First-principles data

rev-vdW-DF2//r2SCAN+rVV10 run on H2 adsorbed on α-cristobalite SiO2(101) with 4.9 F per nm², coverage 0.61 per nm², intact (remark: not checked against measurements) finished: ΔE_ads (negative means binding) = -0.07 eV